Calculated properties

tetragonal Mg4Pd3Ga (space group P4/mmm) was studied in r²SCAN, where its R(450 nm) equals 62 %, its R(550 nm) equals 74 %, its R(633 nm) equals 74 % and its R(650 nm) equals 75 %.
Zr2TiFe4As4 (space group Pm) was studied in r²SCAN, where its Fe–As nearest-neighbor distance equals 2.42 angstrom, its Ti–As nearest-neighbor distance equals 2.54 angstrom and its Zr–As nearest-neighbor distance equals 2.74 angstrom.
CaSc4Se5 (space group C2/m) was studied in r²SCAN, where its DOS at the Fermi level equals 0.48 per eV per atom.
Mn2(CO3)3 (space group P-1) was studied in r2SCAN+U, where its total magnetic moment per atom equals 0.00 Bohr magnetons per atom.
Within r²SCAN, tetragonal Fe2CoSi (space group P4mm) is found to have a formation energy of -0.23 eV/atom.
cubic Ca2Fe2O7 (space group Fd-3m) was studied in r2SCAN+U, where its formation energy equals -1.88 eV/atom.
Within r²SCAN, monoclinic Mo3Ga8 (space group C2/m) is found to have a DOS at the Fermi level of 0.054 per eV per atom.
monoclinic C11H10Br2N4 (space group C2/c) was studied in r2SCAN+rVV10 shifted to the HSE06 gap, where its direct absorption onset at α = 1 μm⁻¹ equals 3.84 eV, its theoretical optical absorption onset relative to Eg equals 0.04 eV, its direct absorption onset at α = 10 μm⁻¹ equals 3.95 eV, its direct absorption coefficient at 589 nm equals 0.00 per μm and its ideal solar cell efficiency η (thickness L = 0.5 μm, direct absorption) equals 0.2 %.
Within r2SCAN+rVV10, monoclinic Na2PaPuTe4 (space group P2/m) is found to have a bare plasma frequency ωpl of 0.79 eV, a vF,rms of 1.10 ×10⁵ m/s, a resistivity–mean free path product (ρλ) of 95.4 ×10⁻¹⁶ Ω m², a minimum plasma energy ħω_p of 0.60 eV, a maximum plasma frequency of 0.88 eV and a ρλ product along the best axis of 78.7 ×10⁻¹⁶ Ω m².
rhombohedral Y4MgPdZn2 (space group R-3m) was studied in r²SCAN, where its Y 4d projected DOS at the Fermi level (states/eV per Y atom) equals 0.87, its Pd 4d projected DOS at the Fermi level (states/eV per Pd atom) equals 0.16 and its Zn 3d projected DOS at the Fermi level (states/eV per Zn atom) equals 0.011.
Within r²SCAN, ScRu3Al2 (space group Cmmm) is found to have a mean net atomic charge of Sc from Bader analysis of 1.50 e, a mean net atomic charge of Ru from Bader analysis of -1.73 e and a mean net atomic charge of Al from Bader analysis of 1.84 e.
monoclinic Mn2NbV3O12 (space group C2/m) was studied in r2SCAN+U, where its V–O nearest-neighbor distance equals 1.66 angstrom, its Nb–O nearest-neighbor distance equals 1.82 angstrom and its Mn–O nearest-neighbor distance equals 2.05 angstrom.